According to DFT-PBEsol, a (110)-oriented surface of α-Fe (film thickness 9.8 Å) has a density of states within about 0.2 eV of the Fermi level of 1.145 states/eV per atom, a spin polarisation near the Fermi level of 22.00 % and a largest spin moment on one atom of 2.422 μB.
According to DFT-PBEsol, a (11$\bar{2}$0)-oriented surface of FeNiTe$_{2}$ (P$\bar{3}$m1, No. 164) (film thickness 7.8 Å) (remark: doubtful) has a density of states within about 0.2 eV of the Fermi level of 0.855 states/eV per atom.
According to DFT-PBE, a (010)-oriented surface of PdNiSi$_{2}$ (Pmn2$_{1}$, No. 31) (film thickness 10.7 Å) has a density of states within about 0.2 eV of the Fermi level of 0.358 states/eV per atom.
At the DFT-PBEsol level, the (111) surface of Fe3Ge (Pm-3m) (4.1 Å film) shows a density of states within about 0.2 eV of the Fermi level of 1.099 states/eV per atom, a spin polarisation near the Fermi level of -51.22 % and a largest spin moment on one atom of 2.269 μB.
At the DFT-PBEsol level, a (100)-oriented surface of TaNb$_{3}$O$_{8}$ (Cmmm, No. 65) (film thickness 10.4 Å) shows a density of states within about 0.2 eV of the Fermi level of 0.367 states/eV per atom.
At the DFT-PBE level, a (110)-oriented surface of CsCl-type CoTi (film thickness 10.5 Å) (remark: doubtful) shows a density of states within about 0.2 eV of the Fermi level of 0.853 states/eV per atom.
According to DFT (LDA), a (100)-oriented surface of Fe$_{2}$Ni$_{3}$ (C2/m, No. 12) (film thickness 10.6 Å) has a density of states within about 0.2 eV of the Fermi level of 1.131 states/eV per atom, a spin polarisation near the Fermi level of -47.49 % and a largest spin moment on one atom of 2.756 μB.
According to DFT-PBEsol, a (11$\bar{2}$0)-oriented surface of HfZrN$_{2}$ (P$\bar{6}$m2, No. 187) (film thickness 7.9 Å) has a density of states within about 0.2 eV of the Fermi level of 0.536 states/eV per atom.
According to DFT-PBE, a (110)-oriented surface of TiSnTe$_{4}$ (Imma, No. 74) (film thickness 11.4 Å) has a density of states within about 0.2 eV of the Fermi level of 0.482 states/eV per atom.
At the DFT-PBE level, a (110)-oriented surface of CoCuAl (F$\bar{4}$3m, No. 216) (film thickness 3.9 Å) shows a density of states within about 0.2 eV of the Fermi level of 0.965 states/eV per atom, a spin polarisation near the Fermi level of -46.91 % and a largest spin moment on one atom of 1.088 μB.
At the DFT-PBE level, a (100)-oriented surface of WGeSi (I4mm, No. 107) (film thickness 9.8 Å) shows a density of states within about 0.2 eV of the Fermi level of 0.570 states/eV per atom.
According to BLYP, the (001) surface of rock-salt ScP (Fm-3m) (8.0 Å film) has a density of states within about 0.2 eV of the Fermi level of 0.103 states/eV per atom.
According to PW91, a (001)-oriented surface of RhSn (P2$_{1}$3, No. 198) (film thickness 10.2 Å) has a density of states within about 0.2 eV of the Fermi level of 0.518 states/eV per atom.
At the DFT-PBEsol level, NaPd$_{3}$ (I4/mmm, No. 139) shows a density of states within about 0.2 eV of the Fermi level of 1.151 states/eV per atom and a mean Fermi velocity of 2.151 10⁵ m/s.
At the DFT (LDA) level, Ti$_{3}$MoCo$_{2}$ (Fmm2, No. 42) shows a density of states within about 0.2 eV of the Fermi level of 1.291 states/eV per atom.
According to optB86b-vdW, a two-dimensional structure of TaWS$_{4}$ (Cm, No. 8) (2 layers thick) has a density of states within about 0.2 eV of the Fermi level of 0.449 states/eV per atom.
According to DFT-r2SCAN, a thin film exposing the (001) face of SnBi (thickness ≈ 10 Å, Zn substituted for the outermost Sn) (remark: doubtful) has a density of states within about 0.2 eV of the Fermi level of 0.542 states/eV per atom.
According to DFT-PBE, a (101)-oriented surface of CuAl2-type CrSb$_{2}$ (film thickness 4.3 Å) (remark: doubtful) has a density of states within about 0.2 eV of the Fermi level of 0.634 states/eV per atom and a spin polarisation near the Fermi level of 35.55 %.
According to DFT-PBEsol, ZrTaN$_{2}$ (C2/m, No. 12) has a density of states within about 0.2 eV of the Fermi level of 0.323 states/eV per atom.
According to DFT-PBE, a (11$\bar{2}$0)-oriented surface of WMoB$_{4}$ (R3m, No. 160) (film thickness 7.5 Å) has a density of states within about 0.2 eV of the Fermi level of 0.440 states/eV per atom.
According to DFT-PBEsol, a (11$\bar{2}$0)-oriented surface of CuTiO$_{2}$ (R$\bar{3}$m, No. 166) (film thickness 7.3 Å) has a density of states within about 0.2 eV of the Fermi level of 0.356 states/eV per atom.
At the PBE+D3(BJ) level, a (001)-oriented surface of rocksalt AlAs (Fm$\bar{3}$m, No. 225) (film thickness 15.8 Å) shows a density of states within about 0.2 eV of the Fermi level of 0.448 states/eV per atom.
At the DFT-PBEsol level, Ti3CrCN3 (Cm) shows a density of states within about 0.2 eV of the Fermi level of 0.272 states/eV per atom, a spin polarisation near the Fermi level of -53.46 % and a largest spin moment on one atom of 1.543 μB.
At the DFT-PBE level, a (100)-oriented surface of Co$_{2}$HfSi$_{2}$ (I4/mmm, No. 139) (film thickness 5.5 Å) shows a density of states within about 0.2 eV of the Fermi level of 0.980 states/eV per atom.